DFT results

transition-state theory on HSE06-D3(BJ)//r²SCAN+rVV10 gives MoF6 adsorbed on a full inhibitor layer of acetic acid (bound by AcOH + OH* → C2H3O2* + H2O; 5.4 per nm²) on amorphous Al2O3 with 7.2 OH per nm² (1.11 nm² cell, gas at 10 Pa) (remark: not checked against measurements; one patch of a glass that a learned potential made; the inhibitors move aside, over an unknown barrier; the reference layer relaxed to a lower form; the slab has a lower form; with estimated vibrations) a log10 of the equilibrium fractional coverage by the intact molecule, ignoring reactions (400 °C) of -11.5. transition-state theory on HSE06-D3(BJ)//r²SCAN+rVV10 gives the reaction O-H* + HfCp(NMe2)3 → O-Hf(NMe2)3* + CpH (HfCp(NMe2)3 = (cyclopentadienyl)tris(dimethylamido)hafnium) on (0001) face of 4H-SiC with a single OH on every outermost silicon (0.98 nm² supercell, gas pressure 10 Pa) (remark: r2SCAN+rVV10 missed its lab check on sticking probabilities; on the hexagonally stacked one of this polytype's two terraces; other bonds change too; the saddle may be that of another motion; with estimated vibrations) a log10 of the net rate per site in s⁻¹, ignoring competing reactions (150 °C) of -20.1, a log10 of the net rate per site in s⁻¹, ignoring competing reactions (250 °C) of -17.0, a log10 of the net rate per site in s⁻¹, ignoring competing reactions (350 °C) of -14.9 and a log10 of the net rate per site in s⁻¹, ignoring competing reactions (450 °C) of -13.3. transition-state theory on optB88-vdW//r²SCAN+rVV10 gives the reaction Ru(tmm)(CO)3 → Ru(tmm)(CO)2* + CO (Ru(tmm)(CO)3 = tricarbonyl(trimethylenemethane)ruthenium) on OH- and H-passivated Si(100)-(2×1) with one of each on every dimer and the OH groups lined up on a single side of the row (1.18 nm² supercell, gas pressure 10 Pa) (remark: r2SCAN+rVV10 missed its lab check on sticking probabilities) a log10 of the net rate per site in s⁻¹, ignoring competing reactions (150 °C) of -12.3, a log10 of the net rate per site in s⁻¹, ignoring competing reactions (250 °C) of -10.0, a log10 of the net rate per site in s⁻¹, ignoring competing reactions (350 °C) of -8.4 and a log10 of the net rate per site in s⁻¹, ignoring competing reactions (450 °C) of -7.3. r²SCAN+rVV10 gives the reaction Ge-H* + Si3H8 → Ge-SiH(SiH3)2* + H2 on H/Si0.5Ge0.5(100)-(2×1) (two H per dimer, one on each atom) (1.22 nm² supercell) (remark: one random arrangement of the alloy) a length of the new Si-Ge bond in the product of 2.39 Å. transition-state theory on r²SCAN+rVV10 gives (benzene)(1,3-cyclohexadiene)ruthenium adsorbed on clean C54-TiSi2(001) surface (1.57 nm² supercell) (remark: not checked against measurements; the adsorbed molecule has a nearly broken bond; the slab has a lower form) a Arrhenius activation energy of molecular desorption (250 °C) of 3.16 eV, a log10 of the prefactor of molecular desorption in s⁻¹ (250 °C) of 19.1, a log10 of the rate constant of molecular desorption in s⁻¹ (150 °C) of -18.6, a log10 of the rate constant of molecular desorption in s⁻¹ (250 °C) of -11.4, a log10 of the rate constant of molecular desorption in s⁻¹ (350 °C) of -6.5 and a log10 of the rate constant of molecular desorption in s⁻¹ (450 °C) of -3.0. transition-state theory on rev-vdW-DF2//r²SCAN+rVV10 predicts that the reaction Ru(EtCp)2 → C14H17Ru* + H* (by C-H scission; Ru(EtCp)2 = bis(ethylcyclopentadienyl)ruthenium) at a full inhibitor layer of acetone (bound by acetone → C3H5O* + ½ H2; 4.4 per nm²) on bare ruthenium(0001) (1.57 nm² supercell, gas pressure 10 Pa) (remark: not checked against measurements; a spectator ligand has slipped on or left its metal; an unconfirmed saddle; assumes that the H is carried off; the inhibitors move aside, over an unknown barrier; with estimated vibrations) has a log10 of the net rate per site in s⁻¹, ignoring competing reactions (150 °C) of -26.5, a log10 of the net rate per site in s⁻¹, ignoring competing reactions (250 °C) of -21.8 and a log10 of the net rate per site in s⁻¹, ignoring competing reactions (350 °C) of -18.5. transition-state theory on rev-vdW-DF2//r²SCAN+rVV10 gives MoO2Cl2 adsorbed on a full inhibitor layer of (dimethylamino)trimethylsilane (bound by SiMe3(NMe2) → SiC3H9* + C2H6N*; 1.2 per nm²), less one molecule per cell, on tungsten (110) surface with an ordered (2×1) oxygen adlayer in three-fold hollows at half-monolayer coverage (1.70 nm² supercell, gas pressure 10 Pa) (remark: not checked against measurements; with estimated vibrations) a log10 of the equilibrium fractional coverage by the intact molecule, ignoring reactions (400 °C) of -0.8. r²SCAN+rVV10 predicts that the reaction [C4H9S]* + Mo(CO)6 → [C4H9S]Mo(CO)5* + CO at a full inhibitor layer of butanethiol (bound by BuSH → C4H9S* + ½ H2; 5.6 per nm²) on TiN(100) (clean surface) (1.78 nm² supercell) (remark: not checked against measurements; from a constrained structure, not a true saddle; its electronic state is in doubt; the reference layer relaxed to a lower form) has an activation barrier (from the adsorbed state) of 5.04 eV. r²SCAN+rVV10 gives MoCl5 adsorbed on a full inhibitor layer of aniline (bound by aniline → C6H6N* + ½ H2; 3.7 per nm²) on bare copper(110) (1.08 nm² supercell) (remark: it binds more strongly between the inhibitors; the adsorbed precursor is ionized, so this holds only at about one per cell) a shortest distance from the molecule's Cl to an inhibitor's H of 2.45 Å, a height of the precursor's Mo above the undisturbed layer's top heavy atom of 1.0 Å and a net Bader charge of the adsorbed molecule of -0.69 e. r²SCAN+rVV10 predicts that H2 adsorbed on amorphous Si3N4 with 4.3 NH2 and 4.3 NH per nm², carrying the product of Ru(PhEt)(Et-chd) → Ru(PhEt)* + Et-chd (1.16 nm² supercell) (remark: includes a rearrangement of the surface; one patch of a glass that a learned potential made; the precursor's own reaction is doubtful; the reference surface relaxed to a lower form; the slab has a lower form) has a change in the cell's dipole moment on adsorption (positive if its positive end points outward) of 0.12 e Å, a zero-point correction to the adsorption energy of 0.05 eV and a harmonic entropy of adsorption (250 °C, 1 bar) of -66 J/(mol K). transition-state theory on HSE06-D3(BJ)//r²SCAN+rVV10 gives tetrakis(dimethylamido)hafnium adsorbed on a full inhibitor layer of pyridine (bound by pyridine → C5H4N* + H*; 2.0 per nm²) on amorphous MoO3 with 4.1 × 10¹⁴ OH/cm² (model of Mo native oxide) (1.46 nm² supercell) (remark: not checked against measurements; its electronic state is in doubt; one patch of a glass that a learned potential made; with estimated vibrations) a Arrhenius activation energy of molecular desorption (250 °C) of 0.93 eV, a log10 of the rate constant of molecular desorption in s⁻¹ (150 °C) of 8.0, a log10 of the rate constant of molecular desorption in s⁻¹ (250 °C) of 10.2 and a log10 of the rate constant of molecular desorption in s⁻¹ (350 °C) of 11.6. transition-state theory on r²SCAN+rVV10 gives the reaction RuEt(CO)2* + H2 → RuH(CO)2* + C2H6 on Cu2O(100) with 5.6 bridging OH per nm² (a model of copper's native oxide), carrying the product of O-H* + RuCpEt(CO)2 → O-RuEt(CO)2* + CpH (1.43 nm² supercell, gas pressure 10 Pa) (remark: not checked against measurements; its electronic state is in doubt; the path was followed in a higher electronic state; the precursor's own reaction is doubtful) a Arrhenius activation energy of desorption of the gaseous product (250 °C) of 0.24 eV, a log10 of the prefactor of desorption of the gaseous product in s⁻¹ (250 °C) of 14.2 and a log10 of the rate constant of desorption of the gaseous product in s⁻¹ (250 °C) of 11.9. HSE06-D3(BJ)//r²SCAN+rVV10 gives HfCl4 adsorbed on a full inhibitor layer of butylphosphonic acid (bound by BuPO3H2 → PC4H10O3* + H*; 2.8 per nm²) on wurtzite CoO(0001) with 5.7 bridging OH per nm² (a model of native cobalt oxide) (1.40 nm² supercell) (remark: not checked against measurements; it binds more strongly between the inhibitors) a molecular adsorption energy (negative if bound) of -1.59 eV. RPBE//r²SCAN+rVV10 predicts that the reaction C5H7O2* + H2O → Hacac + OH* at a full inhibitor layer of acetylacetone (enol) (bound by Hacac → C5H7O2* + ½ H2; 2.7 per nm²) on bare cobalt(0001) (1.47 nm² supercell) (remark: r2SCAN+rVV10 missed its lab check on layers' densities and losses; a higher saddle may lie on the way) has an activation barrier (from the adsorbed state) of 1.12 eV and a transition-state energy (relative to the separated reactants) of 1.19 eV. rev-vdW-DF2//r²SCAN+rVV10 predicts that the reaction [C6H6N]* + Ru(tmm)(CO)3 → [C6H6N]Ru(tmm)(CO)2* + CO (Ru(tmm)(CO)3 = tricarbonyl(trimethylenemethane)ruthenium) at a full inhibitor layer of aniline (bound by aniline → C6H6N* + ½ H2; 3.4 per nm²), less one molecule per cell, on W-terminated WC(0001), bare (0.88 nm² supercell) (remark: not checked against measurements; the layer has a lower form) has a reaction energy (from the separated reactants to the adsorbed products) of -1.68 eV and a reaction energy (from the separated reactants to the separated products) of 0.74 eV. transition-state theory on ωB97M-V//r²SCAN+rVV10 gives (cyclopentadienyl)tris(dimethylamido)hafnium adsorbed on hydroxylated SiO2(101) in the α-cristobalite phase with 4.9 single (Q³) silanol sites per nm² (1.63 nm² supercell) (remark: not checked against measurements) a Arrhenius activation energy of molecular desorption (250 °C) of 1.03 eV, a log10 of the rate constant of molecular desorption in s⁻¹ (150 °C) of 7.4, a log10 of the rate constant of molecular desorption in s⁻¹ (250 °C) of 9.8, a log10 of the rate constant of molecular desorption in s⁻¹ (350 °C) of 11.4 and a log10 of the rate constant of molecular desorption in s⁻¹ (450 °C) of 12.5.